{"compound": "monoclinic Mo5HfN6", "space_group": "#12", "method": "PBEsol+SOC", "near-Fermi-level density of states (DOS, window half-width ≈ 0.4 eV) [states/eV per atom]": 0.374}
{"compound": "cubic ordered Al0.75Ga0.25As", "space_group": "#215", "method": "DFT-PBEsol", "crystallographic density Dx [g/cc]": 4.100, "nearest-neighbor distance averaged over all atoms [Å]": 2.455, "cell parameter a [Å]": 5.671, "⟨dNN⟩ (As site, 4-fold coordination) [Å]": 2.456}
{"compound": "trigonal Al3ScO6", "space_group": "#164", "method": "DFT-PBEsol", "volume per atom [Å³/atom]": 9.7}
{"compound": "Cu2GaBS4", "space_group": "I-4", "method": "DFT-PBEsol", "crystallographic density Dx [g/cc]": 4.385, "nearest-neighbor distance averaged over all atoms [Å]": 2.062, "cell parameter a [Å]": 5.086, "lattice parameter c [Å]": 9.834, "mean distance between the S site and its first-shell neighbors [Å]": 1.937}
{"compound": "cubic TlLa3", "space_group": "#221", "system": "+1.5% biaxial strain in the (001) plane", "method": "DFT-PBEsol", "crystallographic density Dx [g/cc]": 8.303, "nearest-neighbor distance averaged over all atoms [Å]": 3.510, "smallest first-neighbour distance of lanthanum [Å]": 3.510, "longest La–X distance (X = first-shell neighbor) [Å]": 3.566, "strain along the (001) plane normal [%]": -1.732}
{"compound": "tetragonal Ni3Co3FePt", "space_group": "#99", "system": "-1.5% biaxial strain in the (001) plane", "method": "PET-OMat-S (machine-learned potential)", "volume per atom [Å³/atom]": 11.4}
{"compound": "tetragonal Co6NbTi", "space_group": "#123", "method": "DFT-r2SCAN", "volume per atom [Å³/atom]": 11.4}
{"compound": "rhombohedral Be2RbBO3F2", "space_group": "#155", "method": "DFT-PBEsol", "directionally averaged hole effective mass (harmonic mean) [m0]": 2.510}
{"compound": "hexagonal ZrMoSe4", "space_group": "#187", "system": "+2% biaxial strain in the (0001) plane", "method": "DFT (LDA)", "volume per atom [Å³/atom]": 21.8}
{"compound": "In2Al4N5Sb", "space_group": "P3m1", "system": "-1% biaxial strain in the (0001) plane", "method": "rev-vdW-DF2", "cell parameter a [Å]": 3.174, "lattice parameter c [Å]": 19.74, "crystallographic density Dx [g/cc]": 5.105, "nearest-neighbor distance averaged over all atoms [Å]": 2.024, "smallest first-neighbour distance of antimony [Å]": 2.759, "longest Sb–X distance (X = first-shell neighbor) [Å]": 2.759}
{"compound": "rhombohedral GeAs2S2Te2", "space_group": "#166", "method": "rev-vdW-DF2", "volume per atom [Å³/atom]": 23.1}
{"compound": "hexagonal Sn3Mg", "space_group": "#194", "method": "DFT-PBEsol", "total DOS at the Fermi energy [states/eV per atom]": 0.581}